Simulation summary

the gas-phase dissociative electron attachment e⁻ + SiI(OMe)3 → Si(OMe)3 + I⁻ by CCSD(T)//ωB97X-D3(BJ) (remark: not checked against measurements) -> thermochemical threshold at 0 K 0.63 eV
gas-phase dissociative ionization e⁻ + RhCp(vtms) → Rh(vtms)⁺ (rearranged) + Cp + 2 e⁻, vtms: vinyltrimethylsilane by B2GP-PLYP-D3(BJ)//ωB97X-D3(BJ) (remark: not checked against measurements) -> thermochemical threshold at 0 K 9.92 eV
the gas-phase dissociative ionization e⁻ + GaCl2(hfac) → GaCl(hfac) + Cl⁺ + 2 e⁻, hfac: hexafluoroacetylacetonato by B2GP-PLYP-D3(BJ)//ωB97X-D3(BJ) (remark: not checked against measurements) -> thermochemical threshold at 0 K 17.27 eV
gas-phase dissociative electron attachment e⁻ + BCl2(hfac) → BCl(hfac) + Cl⁻, hfac: hexafluoroacetylacetonato by r2SCAN-D4//ωB97X-D3(BJ) (remark: not checked against measurements) -> thermochemical threshold at 0 K -0.98 eV